compound  space group  case  method  strong-absorption edge at α = 10 × 10⁴ cm⁻¹ [eV]  spectral reflectance at 589 nm [%]  RI at 589 nm  optical extinction coefficient at a wavelength of 589 nm  RI at 193 nm  optical extinction coefficient at a wavelength of 193 nm
Bi3GaS3Te3  Pm  -  r2SCAN+rVV10  1.786  47.07  4.983  1.365  0.958  1.582
PtSnSe4  C2/m  -  CAM-B3LYP  4.309  24.52  2.962  0.000  2.912  1.918
RuLa2LiO6  P21/c  -2.4% (001) biaxial strain  GGA-PBEsol  1.879  32.71  3.255  1.115  2.329  1.418
In2NaAgTe4  I-42m  -  GGA-PBEsol  1.492  29.50  3.166  0.779  1.177  2.030